Calculated properties

## a-SiO$_2$ with 4.1 OH/nm², etch step (*O)SiF3 + HF(g) + H2O(g) → *OH + H2O(g) + SiF4(g) (HF breaking the last Si-O back bond, with H2O as the proton's relay; once the site has reacted with 2 HF), site with one Si atom initially bonded to three F (1.57, 1.57, 1.57 Å) and one O (1.59 Å), 1.45 nm² surface cell
ωB97M-V//r²SCAN+rVV10 with a CCSD(T) cluster correction results
remark: r2SCAN+rVV10 missed its lab check on barriers; one patch of a glass that a learned potential made; one site of one small amorphous model; the surface is metastable, as it has a lower form
reaction barrier with respect to the adsorbed reactant: 0.68 eV
energy of the transition state relative to the isolated reactants: -0.62 eV
backward barrier from the adsorbed product state: 0.32 eV

## clean (110) surface of GaAs, reaction As(CH3)3(g) → As(CH3)2* + CH3* (dissociative adsorption; As(CH3)2 goes to the As atom and CH3 to the Ga atom) at two bonded surface atoms (bare Ga and bare As), in-plane supercell area 1.35 nm²
r²SCAN+rVV10 results
ZPE correction to the activation barrier, relative to the adsorbed state: -0.10 eV
ZPE correction to the transition state energy, referenced to the separated reactants: -0.03 eV
ΔE$_{ZPE}$ of adsorption, prior to reaction: 0.06 eV
zero-point correction to ΔE$_{rxn}$, from the separated reactants to the product: 0.00 eV

## •Ge≡Ge3 defect near the GeO$_2$/Ge(001) interface, 1.5 Å into the Ge from interface 2, total charge 0, reaction: Ge• + HCl → Ge-Cl + H
DFT-HSE06 results
remark: one path at one site in one model; the released atom ends up bonded, not free; an end point may not be fully relaxed; the path dips below its start; the reactants have a lower arrangement; not checked against measurements
energy of reaction (final minus initial state): 0.01 eV

## clean Pd(111), surface Pd atom (bonded to 9 Pd, and to Zn of the adsorbate; level with the adsorbate-free surface's top heavy atom; one of 3 alike) beside the adsorbed product of the step ZnEt2 → ZnEt* + Et*, at a coverage of 0.95/nm²
r²SCAN+rVV10 results
remark: the product may have lower forms
d$_{min}$(Pd–Pd): 2.73 Å
largest bonded Pd–Pd distance: 2.79 Å
d(Pd–Zn_ads): 2.52 Å

## monolayer of MoS2, then modified (S replaced by 2 O: 5.7 per nm²), recoil ejection of SO3 from the surface, kick along the outward normal to the group SO3 as a whole with ligands that it shared with its neighbours, which has 1 S-O and 1 O-Mo bonds to the surface and whose S lies 0.71 Å below the highest atom, 1.40 nm² cell at 0 K, one trajectory after a recoil of 2.007 eV
r²SCAN molecular dynamics results
remark: may be off, as the trajectory didn't conserve energy well
maximum restoring force on SO$_3$: 2.89 eV/Å
Δz(SO$_3$) at peak force: 0.290 Å
ejection angle from the surface normal as the SO$_3$ clears the surface: 9 °
parallel kinetic energy E$_∥$ of SO$_3$ on clearing the surface: 0.01 eV
internal kinetic energy E$_{kin}$,int of SO$_3$ on clearing the surface: 0.35 eV
slab KE as the SO$_3$ fragment clears the surface: 0.71 eV

## a-Ta$_2$O$_5$ (4.7 OH/nm²), C atom (in C9H24N3Zr; bonded to 3 H and C; one of 3 alike) of the adsorbed product of the step O-H* + Zr(NEtMe)4 → O-Zr(NEtMe)3* + HNEtMe, at a coverage of 0.79/nm²
r²SCAN ΔSCF on r²SCAN+rVV10 geometries results
remark: not checked against measurements; one small patch, and a learned potential made the glass; the surface is metastable, as it has a lower form; the product may have lower forms
C 1s CLS referenced to C bonded to 3 H and C in the free Zr(NEtMe)4 molecule: -0.70 eV
initial-state part of the C 1s shift (relative to C bonded to 3 H and C in gaseous Zr(NEtMe)4): 0.22 eV
final-state (screening) part of the C 1s shift (relative to C bonded to 3 H and C in gaseous Zr(NEtMe)4): -0.92 eV

## nitrided SiO2 on the polar faces of 4H-SiC, O atom (bonded to 2 Si at 1.60 to 1.69 Å with an angle of 115°; 2.3 Å from the defect's centre; 2.8 Å into the amorphous SiO2 from the interface at the Si face (0001) of 4H-SiC) at interstitial H (charge -1; 3.1 Å into the amorphous SiO2 from the interface at the Si face (0001) of 4H-SiC) in a stack
r²SCAN ΔSCF on HSE06 geometries results
remark: atoms' shifts narrowly missed their lab check; one small model of the interface
change in the same atom's O 1s binding energy on introducing the defect: -1.91 eV

## amorphous InGaO_x (In/Ga = 1/1), O atom (bonded to 1 In and 2 Ga at 1.83 to 2.14 Å), quenched, defect-free, sample ID 5
DFT-r2SCAN results
remark: such values missed their lab check; a learned potential made the glass
NQCC C_Q for ¹⁷O: 5.46 MHz
electric field gradient asymmetry parameter: 0.72

## LaF$_3$ (0001) surface, ligand transfer F* + AlCl(CH3)2 → CH3* + AlFCl(CH3), which hands CH3 to a top La atom (originally bonded to 9 F; already with 2 CH3 in place of as many F), 1.33 nm² slab cell
HSE06-D3(BJ)//r²SCAN+rVV10 results
remark: r2SCAN+rVV10 missed its lab check on barriers; a higher saddle may lie on the way
reaction barrier with respect to the adsorbed reactant: 2.12 eV
energy of the transition state relative to the isolated reactants: 0.18 eV
backward barrier from the adsorbed product state: 1.30 eV

## clean GaN(10$\bar{1}$0), C atom (bonded to 2 H and C, and to Ga of the surface) of intact adsorbed C2H4, at a coverage of 1.01/nm²
r²SCAN on r²SCAN+rVV10 geometries results
net Bader charge of the carbon atom in the ground state: -0.40 e
Bader charge of C with the core hole (hole charge included): -1.19 e
gain in QTAIM electron population of the adsorbate due to the core hole (exaggerates the charge transfer): 0.48

## monolayer HfSSe on monolayer SnS$_2$, Se-Hf-S from the bottom, in AbC BcA stacking, registry given bottom first, anions in caps, strained to a shared lattice constant a
optB86b-vdW results
remark: not checked against measurements; sensitive to the choice of valence shells
total energy referenced to the AbC AbC stacking order: 16.45 meV per unit cell
spacing of the atomic planes bounding the van der Waals gap: 3.080 Å

## MoP (molybdenum monophosphide) (P$\bar{6}$m2, no. 187), Nb diffusion by exchange with a vacancy, replacing molybdenum, with a molybdenum-site vacancy as its partner
DFT-r2SCAN results
remark: a structure wasn't relaxed in its final electronic state
Bader charge of Nb in the lowest-energy configuration: 1.27 e
magnetic moment of Nb in the lowest-energy state: 0 μ_B
ΔV$_{rel}$ (ground state): 0.2 Å3
closest Nb-P contact in the lowest-energy structure: 2.48 Å
closest Nb-Mo contact in the lowest-energy structure: 3.19 Å

## amorphous GaZnO_x (Ga/Zn = 1/1), O atom (bonded to 2 Ga and 1 Zn; 3.99 Å from the defect) at an O vacancy (charge +2; the missing O was bonded to 2 Ga and 2 Zn; nearest metals Ga at 1.8 Å, Ga at 2.0 Å, Zn at 2.1 Å, Zn at 2.6 Å and Zn at 3.4 Å)
DFT-r2SCAN results
remark: such values missed their lab check; a learned potential made the glass
NQCC C_Q for ¹⁷O: 5.79 MHz
electric field gradient asymmetry parameter: 0.19

## beta-gallium sesquioxide, O vacancy paired with Li at the Ga position (V$_{O}$–Li$_{Ga}$), Ga site with 6 O neighbours at a mean 2.00 Å and O site with 3 Ga neighbours at a mean 1.87 Å, magnetic moment 1 μ_B at q = -1 and 0 μ_B at q = -2, metastable configuration at q = -1
HISS + one-dimensional multiphonon theory with HSE06 coupling results
remark: one charge is never the lowest (negative U); the host also self-traps holes; other routes probably dominate; such values missed their lab check badly, and real capture can be far faster
direct nonradiative multiphonon hole capture cross section at room temperature, initial charge state -2: 9e-21 cm²

## the gas-phase dissociative ionization e⁻ + Y(OH)(OEt)2 → Y(OH)(OEt)⁺ + OEt + 2 e⁻
PBE0-D3(BJ)//ωB97X-D3(BJ) results
remark: not checked against measurements; a structure keeps a stray imaginary mode
thermodynamic threshold (T = 0 K): 9.98 eV

## tetragonal (P42/nmc) ZrO2 with Ce on 12.5% of the cation sites, clamped to the polar phase's (111) plane at +2% biaxial strain, in its own lowest orientation, one quasi-random Zr28Ce4O64 cell
HSE06 on r²SCAN+rVV10 geometries results
remark: not checked against measurements; the tetragonal cell is distorted, and is tetragonal only on average
highest occupied level relative to that of the polar Pca2_1 film, aligned at the anions: -0.06 eV
CBM relative to the polar Pca21 film's CBM, anion-aligned: 0.06 eV

## F diffusion in bulk Rh
DFT-PBEsol results
remark: the same calculation in r2SCAN missed its lab check
activation energy of diffusion, E$_a$, with any defect formation energy included: 2.47 eV

## alpha-aluminum(III) oxide, Y at the Al position paired with Ge at the Al position (Y$_{Al}$–Ge$_{Al}$), charge -1, atom: Ge with 6 O at 2.06 to 2.32 Å, part of the defect
DFT-r2SCAN results
net Bader charge on Ge in the ground state: 1.36 e

## monoclinic (P21/c) ZrO2 with Ge on 3.12% of the cation sites and Ce on 3.12% of the cation sites, stress-free, one quasi-random Zr30GeCeO64 cell
DFT-PBEsol results
remark: not checked against measurements
energy relative to the polar orthorhombic Pca2_1 phase: -42.6 meV per formula unit

## reaction AlH3(N(CH3)3)* → AlH2(N(CH3)3)* + H* on Al/Rh-terminated RhAl(110) precovered with 5.9 Cl per nm², slab cell with a surface area of 1.01 nm²
optB88-vdW//rev-vdW-DF2 results
remark: the same calculation in rev-vdW-DF2 missed its lab check on clean surfaces' barriers; the layer rearranges into a higher form than its reference, and a lower one may exist
barrier height from the adsorbed reactant to the transition state: 0.17 eV
E$_{TS}$ − E(gas-phase reactant): -2.67 eV
transition-state destabilization relative to the clean surface, both energies referenced to the gas (positive = less stable): 0.27 eV

## phosphorus at the Σ19 (331)[1$\bar{1}$0] symmetric tilt grain boundary in fcc copper, boundary loaded with 0.9 solute atoms per nm²
DFT-r2SCAN results
remark: this method missed its lab check
lowest segregation energy E$_{seg}$,min with respect to the most stable solute site in bulk Cu (negative if bound): -0.53 eV

## amorphous In-Ga-Zn-O (In:Ga:Zn = 1:3:6), Zn atom (bonded to 5 O; 3.83 Å from the defect) at an O vacancy with one H 3.6 Å away (charge -1; as H on metal; the missing O was bonded to 4 Zn; the metals nearest to the vacant site are Zn at 1.6 Å, In at 1.6 Å, Zn at 1.9 Å, Zn at 3.3 Å and Zn at 3.5 Å)
DFT-r2SCAN results
remark: not checked against measurements; a learned potential made the glass; metals trap two of the electrons, and in HSE06 such forms are almost never as stable as charge +1; without the cell's charged background, about 0.2 eV higher per unit of positive charge; with the core hole its sign may differ
Zn 1s XPS binding energy shift (initial-state approximation) referenced to the mean of all Zn sites in the defect-free film: -0.44 eV
ΔE$_B$(Zn 1s, initial state) with respect to the same site in the defect-free cell: -0.04 eV

## Ni(CH2CHCH2)Cp adsorbed on Ni-terminated δ-Ni2Si(100) (axes b < a < c) precovered with 5.7 CH3 per nm², slab cell with a surface area of 1.05 nm²
rev-vdW-DF2 results
remark: this method missed its lab check on clean surfaces; it binds differently on the clean surface
ΔΔE_ads vs. clean surface (positive = weaker binding): 2.61 eV

## LiF (100) surface, ligand transfer F* + SiI(CH3)3 → I* + SiF(CH3)3, which hands I to a top Li atom (originally bonded to 5 F), 1.18 nm² slab cell
r²SCAN+rVV10 results
remark: not checked against measurements; the product has a lower form
reaction energy ΔE = E(separated products) − E(separated reactants): 1.23 eV
desorption energy of the volatile product: 1.15 eV

## Sc-doped polar orthorhombic Hf$_{0.25}$Zr$_{0.75}$O$_2$ (Pca2₁) with Sc on 12.5% of cation sites and charge-compensating vacancies on 3.12% of O sites, stress-free, single Zr$_{21}$Hf$_7$Sc$_4$O$_{62}$ special quasirandom structure, collective polarization reversal through the Pbcm intermediate with oxygen crossing the cation planes
DFT (LDA) results
remark: not checked against measurements
ferroelectric switching barrier: 173.4 meV per formula unit
reaction energy of polarization switching, E$_{final}$ − E$_{initial}$, without dopant rearrangement: 15.5 meV per formula unit
switched charge density along c divided by two (P$_s$): 77.2 μC/cm²

## NbSi$_2$ (niobium disilicide) (P6$_2$22, no. 180), migration of the Ge interstitial
optB86b-vdW on r²SCAN geometries results
remark: not checked against measurements
diffusion barrier along [001]: 0.83 eV
barrier to long-range 3D migration: 1.17 eV
solution energy at the highest saddle point, relative to bulk Ge: 4.37 eV
energy cost of the true interstitial over the most stable form, where it replaces a host atom on its site: 0.45 eV
diffusion barrier between interstitial sites, excluding paths that rest on a host atom's site: 1.53 eV

## first transition state in the aqueous cleavage of the Si-O bond of Si(CH3)(OH)2-OSiH3 (a cluster model of a low-k organosilicate) by water, 6 further explicit waters, in pure water, associative path; at this point: Si-O forms and 2 H transfers
B3LYP-D4/C-PCM results
Si(central)–O(leaving) bond length: 1.830 Å
imaginary frequency (absolute value): 688 cm⁻¹
forming Si–O bond distance: 1.810 Å
angle between the incoming and leaving groups at the reaction center: 171 °

## β-Ga2O3 (C2/m) with Y on 8.33% of the Ga sites (3.2×10²¹ cm⁻³), periodic array of neutral dopants, site beside 6 O, at the undoped r2SCAN lattice, no spin-orbit coupling
DFT-r2SCAN results
remark: the same calculation in HSE06 missed its lab check
calculated dopant-induced band-gap change ΔE$_g$ between host-derived band edges: 0.328 eV

## amorphous In-Ga-Zn-O (In:Ga:Zn = 1:1:4), In atom (with a share of the trapped electrons; neighbours O at 2.07, 2.18, 2.41, 2.46 and 2.55 Å; nearest metal In at 2.94 Å; 3.82 Å from the defect) at interstitial H (charge -1; as a hydroxyl; nearest metals Zn at 2.5 Å, Zn at 2.5 Å, Zn at 2.5 Å, Zn at 2.8 Å and Ga at 3.2 Å)
DFT-r2SCAN results
remark: not checked against measurements; a learned potential made the glass; it may ionize in a larger cell; metals trap two of the electrons, and in HSE06 such forms are almost never as stable as charge +1; without the cell's charged background, about 0.2 eV higher per unit of positive charge; with the core hole its sign may differ
In 1s XPS binding energy shift (initial-state approximation) referenced to the mean of all In sites in the defect-free film: -0.01 eV
ΔE$_B$(In 1s, initial state) with respect to the same site in the defect-free cell: -0.01 eV

## hydrolytic cleavage of the silicon–oxygen bond of the SiO$_2$ model compound SiF$_3$-OSi(OH)$_3$ by H2O in an aqueous medium, microsolvated by 4 additional waters, in pure water, associative channel
PBE0-D3(BJ)/SMD//B3LYP-D4 results
remark: this method missed its lab check
ΔG$_{RC}$ relative to isolated reactants (T = 25 °C): 9.1 kJ mol⁻¹
ΔG(INT1, adduct) at 25 °C relative to separated reactants: 4.7 kJ mol⁻¹
G$_{rel}$ of the 2nd TS (H transfer, 25 °C, reference: reactants at infinite separation): 6.8 kJ mol⁻¹
ΔG(separated reactants → adduct Int2) at 25 °C: -1.3 kJ mol⁻¹
G(TS3, H transfer) − G(isolated reactants) at 25 °C: 24.8 kJ mol⁻¹
free energy of adduct intermediate IM3 with respect to the isolated reactants at 25 °C: 20.5 kJ mol⁻¹

## amorphous InZnO_x (In/Zn = 1/3), O atom (bonded to 4 Zn at 1.93 to 2.03 Å), quenched, defect-free, sample ID 6
HSE06 on r²SCAN geometries results
remark: such values missed their lab check; a learned potential made the glass
NQCC C_Q for ¹⁷O: -2.01 MHz

## Si(111) slab with Br surface coverage of 7.8 atoms per square nanometre, built from the bare (2×2) surface with adatoms and rest atoms, reaction Br(g) → Br(surface), 1.53 nm² slab cell
HSE06//r²SCAN+rVV10 results
remark: r2SCAN+rVV10 missed its lab check on metals; a rebuilt layer, which a real surface needn't reach
mean ΔE$_{rxn}$ from zero up to this coverage: -3.26 eV